Computed values

According to B2GP-PLYP-D3(BJ)//ωB97X-D3(BJ), the gas-phase dissociative electron attachment e⁻ + Nb(NtBu)H3 → NbH3 + NtBu⁻ (remark: not checked against measurements; a structure keeps a stray imaginary mode) has a minimum energy thermochemically required for the reaction at 0 K of 6.16 eV.
According to transition-state theory on ωB97M-V//r²SCAN+rVV10, the reaction N-H* + SiH2I2 → N-SiH2I* + HI on amorphous Si3N4 surface with 4.3 NH2 nm⁻² and 4.3 NH nm⁻² (10 Pa gas pressure, 1.16 nm² cell) (remark: r2SCAN+rVV10 missed its lab check on sticking probabilities; its edge-sharing tetrahedra may be unusually reactive; one patch of a glass that a learned potential made; the adsorbed by-product has given its proton to another atom; the slab has a lower form) has a base-10 logarithm of the reverse rate coefficient in s⁻¹ at 250 °C of 3.2.
At the r²SCAN level, an N dangling bond (backed by three Ga) with added H near the interface of SiO2 on the polar faces of GaN (1.1 Å from the SiO2/N-face GaN(000-1) interface (interface 2), on the GaN side) (remark: one site in one model; a lower structure may be missing; not checked against measurements) shows a binding energy (positive if bound) relative to interstitial H 4.8 Å into the GaN (Fermi level at the VBM of GaN) of 2.50 eV, a binding energy (positive if bound) relative to interstitial H 4.8 Å into the GaN (Fermi level at mid-gap of GaN) of 3.59 eV and a binding energy (positive if bound) relative to interstitial H 4.8 Å into the GaN (Fermi level at the CBM of GaN) of 3.31 eV.
According to LAK on r²SCAN geometries, a Zn atom (bonded to 4 O; 3.11 Å from the defect) at interstitial H (charge +1; as a hydroxyl; nearest metals Zn at 2.4 Å, In at 2.8 Å, Zn at 2.8 Å, Zn at 2.8 Å and In at 2.9 Å) in amorphous indium zinc oxide with an atomic In:Zn ratio of 1:5 (remark: such values missed their lab check; a learned potential made the glass; includes a lasting rearrangement of the glass) has a ⁶⁷Zn C_Q of 23.6 MHz.